{"compound": "Cs1 O6 Sb2", "space_group": "Fd3̄m", "method": "r²SCAN+rVV10", "largest local moment [μB]": 0.16, "magnetic polarization J [T]": 0.08, "absolute spin polarisation at the Fermi level [%]": 100, "magnetic energy difference ΔE = E_other − EFM (lowest-energy other order) [meV per magnetic atom]": 16}
{"compound": "ordered Sr₄BeGe₀.₅Si₂.₅B₂O₁₄", "space_group": "P2", "method": "DFT (r2SCAN)", "crystal density [g/cm³]": 4.00, "E_hull (compound itself excluded from the hull) [meV per atom]": 37, "E_coh per atom [eV per atom]": 6.24}
{"compound": "Cu1 Li1 O2 Sc2 Se2", "space_group": "P4̄m2", "method": "HSEsol", "theoretical band gap Eg [eV]": 2.38}
{"compound": "GeSi3C4", "space_group": "Pmn21", "system": "temperature: 300", "method": "DFT (r2SCAN)", "lattice thermal conductivity κL in the c direction at 300 K from the phonon BTE with the r2SCAN functional [W/m·K]": 206.96}
{"compound": "Ag2 O3 Pd1", "space_group": "C2/m", "system": "(310) surface", "method": "DFT (r2SCAN)", "specific surface energy [J/m2]": 1.02}
{"compound": "N13 Si4 Ti7", "space_group": "R3̄m", "method": "DFT (r2SCAN)", "elastic shear modulus [GPa]": 94, "elastic modulus [GPa]": 223}
{"compound": "Ba2 Sn1", "space_group": "Fm3̄m", "method": "r²SCAN+rVV10", "crystal density [g/cm³]": 4.46, "E_hull (compound itself excluded from the hull) [meV per atom]": 65, "E_coh per atom [eV per atom]": 3.36}
{"compound": "Nb3 O6 Sc1", "space_group": "P6₃22", "method": "SCAN", "mean atomic volume [Å³/atom]": 12.0}